Computed values

## Si at the Σ5 (310)[001] symmetric tilt grain boundary in fcc Rh, 1.09 solute atoms per nm²
DFT (PBEsol) results
remark: the same calculation in r2SCAN missed its lab check
lowest segregation energy E_seg,min with respect to the most stable solute site in bulk Rh (negative if bound): -0.70 eV